Computed values

Task: estimate the rSCAN result for Mg2Cd3ZnTe6 [#8] (remark: doubtful: it includes the strain energy of another functional's geometry).
Answer: heat of formation -0.7 eV/atom

Task: estimate the PET-OMat-S (machine-learned potential) result for CoNi2Cu [#166].
Answer: heat of formation 0.0 eV/atom

Task: estimate the r²SCAN+D3(BJ)-ATM+SOC result for K5LiSb2 [#166] (remark: doubtful: it includes the strain energy of another functional's geometry).
Answer: heat of formation -0.6 eV/atom

Q: What does r²SCAN+D3(BJ)-ATM give for Ti4VGa5 [#123] (remark: doubtful: it includes the strain energy of another functional's geometry)?
A: The heat of formation is -0.5 eV/atom.

Q: What does DFT (r2SCAN) give for Sc3As2 [#62]?
A: The heat of formation is -1.4 eV/atom.

Task: estimate the r²SCAN+rVV10 result for GeSb2Se2Te2 [#166] (remark: doubtful: it includes the strain energy of another functional's geometry).
Answer: heat of formation 0.0 eV/atom

Task: estimate the DFT (PBEsol) result for Cs2WBr6 [#225].
Answer: heat of formation -1.2 eV/atom
In experiments on it, the formation enthalpy is -1132 kJ/mol (single crystal, 298 K).

Task: estimate the SCAN+rVV10 result for Rb4InGa5 [#44] (remark: doubtful: it includes the strain energy of another functional's geometry).
Answer: heat of formation -0.2 eV/atom

Task: estimate the DFT (r2SCAN) result for TaNbAs2Se2 [C2/c].
Answer: heat of formation -0.7 eV/atom

Q: What does DFT (PBEsol) give for Pd3Ag2Sn [#65]?
A: The heat of formation is -0.3 eV/atom.

Task: estimate the PET-OMAD-S (machine-learned potential) result for Ag2HgSnS2Se2 [#1].
Answer: heat of formation -0.2 eV/atom

Task: estimate the r²SCAN+rVV10 result for Tl2SnF2Br3Cl [#8].
Answer: heat of formation -1.6 eV/atom

Q: What does DFT (LDA) give for MnP-type NiSi [Pnma] (remark: doubtful: it includes the strain energy of another functional's geometry)?
A: The heat of formation is -0.5 eV/atom.
Experimentally, it has a formation enthalpy of -20.5 kcal/mol (298 K, listed as formation energy).

Q: What does DFT (r2SCAN) give for Pd2Cu7Al3 [#44] (remark: doubtful: it includes the strain energy of another functional's geometry)?
A: The heat of formation is -0.3 eV/atom.

Task: estimate the DFT (PBEsol) result for Cu3AgO4 [#47].
Answer: heat of formation -0.5 eV/atom

Q: What does DFT (r2SCAN) give for Pt7Au2 [#162]?
A: The heat of formation is 0.0 eV/atom.

Task: estimate the MS2 result for Cs2TaCl6 [#164].
Answer: heat of formation -1.8 eV/atom
In the lab, Cs2TaCl6 (Fm-3m) shows a formation enthalpy of -1711 kJ/mol (single crystal, 298 K).

Q: What does DFT (PBEsol) give for MgZrAg [#129]?
A: The heat of formation is -0.2 eV/atom.

Q: What does r²SCAN+rVV10 give for InGa5TeSe5 [Cm]?
A: The heat of formation is -0.6 eV/atom.

Task: estimate the DFT (r2SCAN) result for Ni4Co8PdPt3 [#156] (remark: doubtful: it includes the strain energy of another functional's geometry).
Answer: heat of formation 0.0 eV/atom

Q: What does r²SCAN+rVV10 give for HfSbTe4 [#12] (remark: doubtful: it includes the strain energy of another functional's geometry)?
A: The heat of formation is -0.5 eV/atom.

Q: What does rev-vdW-DF2 give for TaPt2Se5Te [#8]?
A: The heat of formation is -0.4 eV/atom.

Q: What does DFT (r2SCAN) give for Ta3Ni2 [#139]?
A: The heat of formation is -0.2 eV/atom.

Task: estimate the DFT (PBEsol) result for TlSbO4 [#65].
Answer: heat of formation -1.1 eV/atom

Q: What does r²SCAN+SOC give for LuIrSn [P-62m] (remark: doubtful: it includes the strain energy of another functional's geometry)?
A: The heat of formation is -0.9 eV/atom.

Task: estimate the DFT (PBEsol) result for Ni2Pt2AlSi7 [Fmm2].
Answer: heat of formation -0.5 eV/atom

Q: What does SCAN give for SrAu3Ga [#129] (remark: doubtful: it includes the strain energy of another functional's geometry)?
A: The heat of formation is -0.7 eV/atom.

Q: What does DFT (r2SCAN) give for Mn4CoNi15 [#123]?
A: The heat of formation is -0.2 eV/atom.

Task: estimate the MS2 result for Cu4Si2SeS5 [#8] (remark: doubtful: it includes the strain energy of another functional's geometry).
Answer: heat of formation -0.4 eV/atom

Q: What does DFT (PBEsol) give for InGa2Al2P5 [#8]?
A: The heat of formation is -0.4 eV/atom.

Task: estimate the rev-vdW-DF2 result for LaCuIrGe2 [#119] (remark: doubtful: it includes the strain energy of another functional's geometry).
Answer: heat of formation -0.5 eV/atom

Q: What does DFT (PBEsol) give for monoclinic CoGe [#12]?
A: The heat of formation is -0.3 eV/atom.